Calculated properties

ordered In₀.₂₅Ga₀.₇₅N (Pmc2₁) by HSE06 hybrid DFT (remark: with a line 94% as strong at 533 cm⁻¹) → wavenumber of the strongest Raman band above 50 cm⁻¹ at the HSE06 level 508 1/cm